## gaseous SnMe(CF3), name: methyl(trifluoromethyl)tin
G0W0@ωB97X-D3(BJ)//ωB97X-D3(BJ) results
binding energy of occupied level 1 (counted from the highest, with levels of like energy grouped): 9.1 eV